Computed values

compound; method; remark; log₁₀ of the forward rate constant kf (s⁻¹) at 200 °C; log₁₀ of the forward rate constant kf (s⁻¹) at 300 °C; log₁₀ of the forward rate constant kf (s⁻¹) at 400 °C; log10 of the reverse rate coefficient in s⁻¹ per surface site at 300 °C, for unit coverages of the reacting species; common logarithm of the reaction probability per molecule striking the surface from the gas at 300 °C
reaction Mo(N(CH3)2)4* → Mo(CH3NCH2)(N(CH3)2)3* + H* on Mo(111); harmonic transition-state theory on rev-vdW-DF2; this method missed its lab check on barriers; 11.3; 11.5; 11.7; 1.7; 0.0